| formula | space group | method | mean atomic volume [Å³/atom] |
|---|---|---|---|
| orthorhombic ordered Na0.5Li0.5Cl | Amm2 | HISS | 23.7 |
| CsHS | P21/m | r²SCAN | 31.2 |
| trigonal Pb5SnS4Se2 | P-3m1 | HSE06 | 27.1 |
| cubic intermetallic Mg4LaY | F-43m | r²SCAN | 27.1 |